| formula | space group | system | functional | outward relaxation of surface O atoms relative to the slab center [Å] |
|---|---|---|---|---|
| hafnium dioxide(1 1 0) | Pca2_1 | top layer 2 O, then O | r²SCAN | -0.03 |
| caesium diuranate(2 0 -1) | C2/m | top layer O, then O and U | r²SCAN | -0.12 |